DFT results

compound & case & method & remark & result \\
\hline
the aqueous cleavage of the Si-N bond of Si(NH2)3-NH2 (a cluster model of silicon nitride) by H3PO4 & 3 further explicit waters, etchant at 1 mol/L, a second alternative to the lowest path found, associative path & ωB97M-V/C-PCM//B3LYP-D4 & this method missed its lab check; ωB97M-V's Si-N barriers are far below those from measured etch rates & Gibbs energy barrier at 25 °C (largest rise from the reactants or any minimum reached first) 42.1 kJ/mol \\
Si-Si cleavage by OH⁻(aq) in SiGe modeled as the SiH(GeH3)(SiH3)-SiH3 cluster & plus 3 explicit H2O, etchant conc. 1 M, proceeding associatively & ωB97M-V/SMD//B3LYP-D4 & this method missed its lab check & Gibbs energy barrier at 25 °C (largest rise from the reactants or any minimum reached first) 61.0 kJ/mol; log10 of the Eyring rate per bond in s⁻¹ (25 °C, 1 mol/L of etchant) 2.1; log10 of the second-order Eyring rate constant per bond in L mol⁻¹ s⁻¹ (25 °C, dilute limit) 2.1 \\
the aqueous cleavage of the Si-O bond of Si(CH3)(OH)2-OSiH3 (a cluster model of a low-k organosilicate) by water (helped by NH4⁺) & 3 further explicit waters, etchant at 1 mol/L, an alternative to the lowest path found, associative path & r2SCAN-D4/SMD//B3LYP-D4 & this method missed its lab check & Gibbs energy barrier at 25 °C (largest rise from the reactants or any minimum reached first) 106.0 kJ/mol \\
the aqueous cleavage of the Ge-Si bond of GeH2(SiH3)-SiH3 (a cluster model of SiGe) by HF2⁻ & 3 further explicit waters, etchant at 1 mol/L, direct path with no adduct & ωB97M-V/SMD//B3LYP-D4 & this method missed its lab check; ωB97M-V's barriers for Ge and SiGe are far above those from measured etch rates & Gibbs energy barrier at 25 °C (largest rise from the reactants or any minimum reached first) 159.7 kJ/mol; log10 of the Eyring rate per bond in s⁻¹ (25 °C, 1 mol/L of etchant) -15.2; log10 of the second-order Eyring rate constant per bond in L mol⁻¹ s⁻¹ (25 °C, dilute limit) -15.2 \\
the aqueous cleavage of the Si-O bond of Si(OSiH3)(OH)2-OSiH3 (a cluster model of SiO2) by water & 3 further explicit waters, in pure water, an alternative to the lowest path found, associative path & LC-ωPBE-D3(BJ)/SMD//B3LYP-D4 & this method missed its lab check & Gibbs energy barrier at 25 °C (largest rise from the reactants or any minimum reached first) 91.2 kJ/mol \\
HF-assisted hydrolysis of the Si–Cl bond in SiCl3-Cl in aqueous solution & explicit solvation by 3 further H2O, 1 mol dm⁻³ etchant, associative mechanism as an alternative to the lowest route found & r2SCAN-D4/SMD//B3LYP-D4 & this method missed its lab check & Gibbs energy barrier at 25 °C (largest rise from the reactants or any minimum reached first) 62.3 kJ/mol \\
the aqueous cleavage of the Si-N bond of Si(NHSiH3)F2-NHSiH3 (a cluster model of silicon nitride) by OH⁻ & 3 further explicit waters, etchant at 1 mol/L, associative path & ωB97M-V/SMD//B3LYP-D4 & this method missed its lab check; ωB97M-V's Si-N barriers are far below those from measured etch rates & Gibbs energy barrier at 25 °C (largest rise from the reactants or any minimum reached first) 55.0 kJ/mol; log10 of the Eyring rate per bond in s⁻¹ (25 °C, 1 mol/L of etchant) 3.2 \\
HCl-induced splitting of WO2(OH)-OWO2OH (WO3 model cluster) at its W–O bond under aqueous conditions & route starting with metal binding of the new group, in 1 M pre-associated etchant with 3 extra explicit solvent waters & r2SCAN-D4/SMD//B3LYP-D4 & this method missed its lab check; rough, as its top isn't a saddle; the metal has fewer neighbors than in many solids, so may react far more easily than its film; the metal may hold too few waters; ωB97M-V's barriers on metals are below measured ones; forms with a further bridge, which can be much lower, were left out & Gibbs energy barrier at 25 °C (largest rise from the reactants or any minimum reached first) 39.8 kJ/mol; log10 of the Eyring rate per bond in s⁻¹ (25 °C, 1 mol/L of preassociated etchant) 5.8 \\
aqueous Si(OH)F2-OSiH3 + HF2⁻ reaction (Si–O cleavage, SiO2 cluster model) & explicit solvation by 2 further H2O, 1 mol dm⁻³ etchant, associative mechanism as an alternative to the lowest route found & DLPNO-CCSD(T)/CBS//B3LYP-D4 plus ωB97M-V/SMD solvation & this method missed its lab check & Gibbs energy barrier at 25 °C (largest rise from the reactants or any minimum reached first) 46.0 kJ/mol \\
the aqueous cleavage of the Si-Br bond of SiH3-Br by acid hydrolysis with H3O⁺ & 3 further explicit waters, etchant at 1 mol/L, associative path & r2SCAN-D4/SMD//B3LYP-D4 & this method missed its lab check; rough, as its top isn't a saddle; probably too high, as the hydronium must stay beside the bond & Gibbs energy barrier at 25 °C (largest rise from the reactants or any minimum reached first) 54.3 kJ/mol; log10 of the Eyring rate per bond in s⁻¹ (25 °C, 1 mol/L of etchant) 3.3 \\
the aqueous cleavage of the Si-H bond of Si(GeH3)2(OH)-H (a cluster model of SiGe) by HF2⁻ & 3 further explicit waters, etchant at 1 mol/L, associative path & PBE0-D3(BJ)/SMD//B3LYP-D4 & this method missed its lab check & Gibbs energy barrier at 25 °C (largest rise from the reactants or any minimum reached first) 64.4 kJ/mol; log10 of the Eyring rate per bond in s⁻¹ (25 °C, 1 mol/L of etchant) 1.5 \\
hydrolysis of the Si–C bond in Si(CH2SiH3)2(OH)-CH2SiH3 (a cluster model of SiC or SiCO) by water in aqueous solution & 3 further explicit waters, in pure water, an alternative to the lowest path found, dissociative path & r2SCAN-D4/SMD//B3LYP-D4 & this method missed its lab check; rough, as a constrained structure stands in for a saddle & Gibbs energy barrier at 25 °C (largest rise from the reactants or any minimum reached first) 174.3 kJ/mol \\